Computed values

Formula  Symmetry  Functional  Magnetic moment per atom [μ_B/atom]
Li15MnO7N  Pm  PBE0  0.0
LiMgPtGa  P6_3mc  r2SCAN+rVV10  0.0
Ca4Zn2As2Te3  P-3m1  hybrid DFT (HSE06)  0.0
NiCoO2  C2/m  DFT (r2SCAN)  0.0